DFT results

HfZrTi2Si4 (Pmmm), at 10 GPa / r²SCAN / volume: 15.0 Å³ per atom
Si5Ge7 (C2) / PET-OMat-S (machine-learned potential) / volume: 20.2 Å³ per atom